Simulation summary

[ωB97X-D3(BJ)] reactant adduct of the vapor-phase abstraction step SiH(CH3)3 + O → Si(CH3)3 + OH, spin triplet: entropy difference ΔS vs. free reactants (298 K, 1 bar) = -88.5 J/(mol K), Hirshfeld partial charge summed over the first reactant's atoms = 0.01 e, net spin population (α − β) on the first reactant moiety = 0.10
[ωB97X-D3(BJ)] the product complex of the gas-phase silylation SnCl2 + Si2H6 → Sn(SiH3)Cl + SiH3Cl, singlet: entropy difference ΔS vs. free reactants (298 K, 1 bar) = -132.6 J/(mol K), Hirshfeld partial charge summed over the first reactant's atoms = -0.04 e